Simulation summary

Compound  Space group  Case  observed  Functional  Result
LiAlSiI3Br5  P213, no. 198  -  -  r2SCAN  formation energy per atom -1.01 eV per atom
K2Ti6O13  C2/m, no. 12  -  -  r2SCAN+rVV10  calculated density 3.36 g/cc; formation energy with respect to competing phases 43 meV atom⁻¹; E_coh 6.46 eV per atom
NpO3  Pnma  -  -  r2SCAN  formation energy per atom -2.96 eV per atom
BiAl2AsO6  R3, no. 146  -  -  r2SCAN+rVV10  formation energy per atom -2.34 eV per atom
Cs3FeS5  C2/c, no. 15  -  -  r2SCAN+rVV10  largest atomic magnetic moment 3.23 μ_B; magnetic polarization J 0.00 T; energy of the lowest non-ferromagnetic order relative to the ferromagnetic state -544 meV per magnetic atom
YFe2B2  I4/mmm, no. 139  -  -  PBE  formation energy per atom -0.46 eV per atom
PdRuF6  R-3, no. 148  -  -  r2SCAN  energy of the lowest non-ferromagnetic order relative to the ferromagnetic state -32 meV per magnetic atom
TiTaRe  I4mm  -  -  r2SCAN  volume 16.2 A^3/atom
K2Ti(BO3)2  R-3m, no. 166  -  -  PBEsol, harmonic  lowest zone-centre optic phonon wavenumber calculated with PBEsol (negative when imaginary) 75 cm-1; highest Γ-point phonon frequency without LO-TO splitting (PBEsol) 1175 cm-1; lowest phonon frequency at cell-doubling q-points (PBEsol, negative if imaginary) 61 cm-1; most negative imaginary-mode wavenumber calculated with the PBEsol functional (0 if none) 0 cm-1; PBEsol highest phonon frequency ω_max 1371 cm-1; ⟨ωph⟩ from PBEsol 465 cm-1
CaIn2Te4  I422, no. 97  -  -  HSE06  calculated bandgap 1.41 eV
CdCr2Se3S  Imm2, no. 44  -  -  r2SCAN  formation energy per atom -0.88 eV per atom
V3Cr2B12  R-3m, no. 166  -  -  r2SCAN  largest atomic magnetic moment 0.99 μ_B; magnetic polarization J 0.00 T; spin polarization ratio at the Fermi energy (absolute value) 0.0 %; energy of the lowest non-ferromagnetic order relative to the ferromagnetic state -15.4 meV per magnetic atom
SrPb3Se4  Pm-3m, no. 221  -  -  r2SCAN+rVV10  calculated bandgap 0.69 eV
LiSi  I41/a, no. 88  -  density 1.852 g/cm³  r2SCAN  calculated density 1.87 g/cc; formation energy with respect to competing phases -8 meV atom⁻¹; E_coh 3.33 eV per atom; D(EF) 0.01 per eV per atom
Ta3W2Ni2Os  P4mm, no. 99  -  -  PBE  volume 15.3 A^3/atom
LaPt  Cmcm, no. 63  -  -  r2SCAN  calculated density 10.96 g/cc; formation energy with respect to competing phases -78 meV atom⁻¹; E_coh 6.08 eV per atom; D(EF) 0.74 per eV per atom
AgCdO2  C2/m, no. 12  -  -  r2SCAN  volume 13.0 A^3/atom
Li2ZnSiO4  Pc, no. 7  -  -  r2SCAN  formation energy per atom -2.50 eV per atom
SrZnNF  P4/nmm, no. 129  -  -  r2SCAN+rVV10  total magnetic moment per atom 0.00 Bohr magnetons per atom
L10 PtCd  -  -  -  r2SCAN  formation energy per atom -0.40 eV per atom
Mo2Cr4Mn5  R-3m, no. 166  -  -  PBEsol  formation energy per atom 0.13 eV per atom
LiMg2Ge  Fm-3m, no. 225  -  -  PBE  calculated density 2.78 g/cc; formation energy with respect to competing phases 139 meV atom⁻¹; E_coh 2.22 eV per atom; D(EF) 0.53 per eV per atom
HgGaCl4  P-1, no. 2  -  -  rev-vdW-DF2  calculated density 4.17 g/cc; formation energy with respect to competing phases -21 meV atom⁻¹
RbAgSe  P63/mmc  -  -  r2SCAN+rVV10  calculated density 5.23 g/cc; formation energy with respect to competing phases -21 meV atom⁻¹; E_coh 3.03 eV per atom
PbCO3  R3m  gap: own, wavelength: 589, thickness: 500  PbCO3 (cerussite, Pnma): refractive index 2.08 (at 589 nm, single value)  r2SCAN+rVV10  calculated absorption onset relative to the band gap 0.16 eV; calculated EP at the smallest direct gap 0.00 eV; spread in the absorption edge across light polarizations 0.01 eV; optical absorption coefficient α at 589 nm 0.00 per μm; maximum theoretical power conversion efficiency (PCE) of a solar absorber layer 500 nm thick 0.0 %; index of refraction n for 589 nm light 2.15
Ba2Hg2O3I2  P-1  -  -  LDA  total magnetic moment per atom 0.00 Bohr magnetons per atom
Na2CuFeO4  P2/m, no. 10  -  -  r2SCAN+U  calculated minimum direct energy gap 0.76 eV
HfBrCl  C2/m, no. 12  -  -  r2SCAN+rVV10  calculated density 6.97 g/cc; formation energy with respect to competing phases 85 meV atom⁻¹; E_coh 4.71 eV per atom
NaLuHf2O6  R3, no. 146  -  -  r2SCAN+rVV10  volume 12.6 A^3/atom
Cs2CdI2Cl2  I4/mmm, no. 139  -  -  HSE06  calculated bandgap 3.39 eV
LiYTe2  P-3m1  -  -  r2SCAN  total magnetic moment per atom 0.00 Bohr magnetons per atom
Fe3RhO6  Pna21, no. 33  -  -  r2SCAN  formation energy per atom -1.47 eV per atom